First-principles data

r2SCAN+U+rVV10 predicts that KCoScCl6 in C2 has a mean Bader effective charge QB of K of 0.88 e, a mean Bader effective charge QB of Co of 1.29 e, a mean Bader effective charge QB of Sc of 2.03 e and a mean Bader effective charge QB of Cl of -0.70 e.
r2SCAN+rVV10 predicts that Na2NpSbTe4 in P2/m has a mean Bader effective charge QB of Na of 0.85 e, a mean Bader effective charge QB of Np of 1.66 e, a mean Bader effective charge QB of Sb of 0.74 e and a mean Bader effective charge QB of Te of -1.02 e.
r2SCAN meta-GGA gives V3Ni2Rh3 in Immm a mean Bader effective charge QB of V of 1.14 e, a mean Bader effective charge QB of Ni of -0.32 e and a mean Bader effective charge QB of Rh of -0.93 e.
r2SCAN meta-GGA predicts that La5Ir2Ge5 in C2/m has a mean Bader effective charge QB of La of 1.48 e, a mean Bader effective charge QB of Ir of -1.38 e and a mean Bader effective charge QB of Ge of -0.92 e.
r2SCAN+U predicts that K2UI2Cl4 in C2/m has a mean Bader effective charge QB of K of 0.88 e, a mean Bader effective charge QB of U of 2.31 e, a mean Bader effective charge QB of I of -0.64 e and a mean Bader effective charge QB of Cl of -0.70 e.
r2SCAN+rVV10 predicts that AlVTe2O8 in P21/c has a mean Bader effective charge QB of Al of 2.60 e, a mean Bader effective charge QB of V of 2.27 e, a mean Bader effective charge QB of Te of 2.48 e and a mean Bader effective charge QB of O of -1.23 e.
r2SCAN meta-GGA gives CaNbF6 in C2/m a mean Bader effective charge QB of Ca of 1.72 e, a mean Bader effective charge QB of Nb of 2.76 e and a mean Bader effective charge QB of F of -0.75 e.
r2SCAN meta-GGA predicts that NbFe4Au in F-43m has a mean Bader effective charge QB of Nb of 1.13 e, a mean Bader effective charge QB of Fe of -0.05 e and a mean Bader effective charge QB of Au of -0.94 e.
r2SCAN meta-GGA predicts that silver metaperiodate in I4_1/a has a mean Bader effective charge QB of Ag of 0.86 e, a mean Bader effective charge QB of I of 3.32 e and a mean Bader effective charge QB of O of -1.04 e.
r2SCAN meta-GGA predicts that strontium titanium oxide in Imma has a mean Bader effective charge QB of Sr of 1.63 e, a mean Bader effective charge QB of Ti of 2.34 e and a mean Bader effective charge QB of O of -1.32 e.
r2SCAN meta-GGA gives LaIrSi2 in Cmcm a mean Bader effective charge QB of La of 1.56 e, a mean Bader effective charge QB of Ir of -2.00 e and a mean Bader effective charge QB of Si of 0.22 e.
r2SCAN+rVV10 gives Ba6Bi2AsP in P2_1/c a mean Bader effective charge QB of Ba of 1.27 e, a mean Bader effective charge QB of Bi of -1.88 e, a mean Bader effective charge QB of As of -1.92 e and a mean Bader effective charge QB of P of -1.94 e.
r2SCAN+rVV10 predicts that Rb3Ba2NpTe6 in C2/m has a mean Bader effective charge QB of Rb of 0.78 e, a mean Bader effective charge QB of Ba of 1.40 e, a mean Bader effective charge QB of Np of 1.70 e and a mean Bader effective charge QB of Te of -1.14 e.
r2SCAN+rVV10 predicts that SnVTe4 in C2/m has a mean Bader effective charge QB of Sn of 0.80 e, a mean Bader effective charge QB of V of 1.16 e and a mean Bader effective charge QB of Te of -0.49 e.
r2SCAN+U gives K3Co2Cl2F5 in Imm2 a mean Bader effective charge QB of K of 0.87 e, a mean Bader effective charge QB of Co of 1.49 e, a mean Bader effective charge QB of Cl of -0.76 e and a mean Bader effective charge QB of F of -0.82 e.
r2SCAN meta-GGA gives VPd5Cu2 in Pbam a mean Bader effective charge QB of V of 1.26 e, a mean Bader effective charge QB of Pd of -0.33 e and a mean Bader effective charge QB of Cu of 0.19 e.
r2SCAN+U predicts that CsCrPuO6 in Imma has a mean Bader effective charge QB of Cs of 0.91 e, a mean Bader effective charge QB of Cr of 2.11 e, a mean Bader effective charge QB of Pu of 2.78 e and a mean Bader effective charge QB of O of -0.97 e.
r2SCAN+U predicts that TlNpO2(CO3) in P6_3/mmc has a mean Bader effective charge QB of Tl of 0.86 e, a mean Bader effective charge QB of Np of 2.65 e, a mean Bader effective charge QB of C of 2.35 e and a mean Bader effective charge QB of O of -1.17 e.
r2SCAN meta-GGA gives MnRhCu14 in Amm2 a mean Bader effective charge QB of Mn of 0.73 e, a mean Bader effective charge QB of Rh of -0.59 e and a mean Bader effective charge QB of Cu of -0.01 e.
r2SCAN+rVV10 gives C7H6ClN5 in P2_1/c a mean Bader effective charge QB of C of 0.30 e, a mean Bader effective charge QB of H of 0.23 e, a mean Bader effective charge QB of N of -0.64 e and a mean Bader effective charge QB of Cl of -0.23 e.
r2SCAN meta-GGA gives Pd5CuBi2 in Pmma a mean Bader effective charge QB of Pd of -0.26 e, a mean Bader effective charge QB of Cu of 0.18 e and a mean Bader effective charge QB of Bi of 0.57 e.
r2SCAN meta-GGA gives La3CS2 in C2/c a mean Bader effective charge QB of La of 1.66 e, a mean Bader effective charge QB of C of -2.06 e and a mean Bader effective charge QB of S of -1.46 e.
r2SCAN+rVV10 gives Mg2In2SeS4 in P-3m1 a mean Bader effective charge QB of Mg of 1.70 e, a mean Bader effective charge QB of In of 1.31 e, a mean Bader effective charge QB of Se of -1.62 e and a mean Bader effective charge QB of S of -1.10 e.
r2SCAN+U+rVV10 gives C10H20MnO12 in P-1 a mean Bader effective charge QB of Mn of 1.61 e, a mean Bader effective charge QB of H of 0.42 e, a mean Bader effective charge QB of C of 0.52 e and a mean Bader effective charge QB of O of -1.26 e.